First-principles data

zircon-type ScPO4 (I41/amd), interstitial H by derived from the study of a defect (r2SCAN, against HSE06's band edges), and from the study of self-trapping (r2SCAN, with the carrier's self-interaction removed) → hole-to-proton replacement energy -1.31 eV
La3IrSn (Pnma), (103) surface by r2SCAN → surface energy per unit area 0.8 J m-2
Ti2Co3Sn2 (R3m) by r2SCAN → elastic shear modulus 73 GPa, Young modulus 188 GPa
CaCo3Si2 (Imma) by r2SCAN → bulk modulus K 145 GPa